Simulation summary

tetragonal LiSrP [P4/nmm] | DD-r2SCANH | calculated smallest direct gap: 1.708 eV
monoclinic Ca2WS5 [C2] | DFT (r2SCAN) (remark: doubtful: two programs disagree under PBEsol) | mean electron mass: 1.77 electron masses
tetragonal Ta3W2Mo [P4/mmm] | DFT-PBEsol | lowest optical phonon at the zone centre (negative if imaginary): 69.82 cm⁻¹ | resistivity from phonons at 300 K (in the basal plane): 5.098 μΩ cm | resistivity from phonons at 300 K (along c): 6.137 μΩ cm | electron-phonon coupling constant λ: 0.325 | electrons' mean free path at 300 K: 14.19 nm
tetragonal GaGe2Sb [I-42d] | DFT-PBEsol | bulk modulus: 56 GPa
trigonal InGa5P3Sb3 [P3m1], 3 GPa | DFT (r2SCAN) | lattice constant a: 4.062 Å | lattice constant c: 20.36 Å | density: 5.259 g/cm³ | mean distance to the nearest neighbour: 2.457 Å | shortest distance from Sb to its first shell of neighbours: 2.545 Å | longest distance from Sb to its first shell of neighbours: 2.687 Å
rhombohedral Hg5Sn3Se8 [R-3m] | PET-OMat-S (machine-learned potential) (remark: without LO-TO splitting) | top optical phonon: 134 cm⁻¹
trigonal CsZnGaF6 [P312], lattice parameters set to CsZnAlF6 values | DFT-PBEsol | lowest optical phonon at the zone centre (negative if imaginary): 61.41 cm⁻¹ | mean electronic relative permittivity: 2.164 | long-wavelength refractive index (mean over directions): 1.471 | birefringence (extraordinary less ordinary index): -0.018
monoclinic InP3Sb4 [Cm], lattice parameters set to InB3Sb4 values | AM05 | density of states within about 0.2 eV of the Fermi level: 0.448 states/eV per atom
orthorhombic Sn3SiGe4 [Amm2], biaxially strained by +1% in the (100) plane | SCAN | calculated band gap: 0.00 eV
monoclinic Sr2Zr3O8 [C2/m] | DFT (r2SCAN) | mean electron mass: 1.29 electron masses
tetragonal HfW5Ga2 [P-4m2] | HSE12s | calculated band gap: 0.00 eV
CuCd2InSe4 [Cm], +2% biaxial strain in the (010) plane | r2SCAN+rVV10 | energy relative to the unstrained cell: 5.537 meV/atom | mean in-plane stress, positive in tension: 1.700 GPa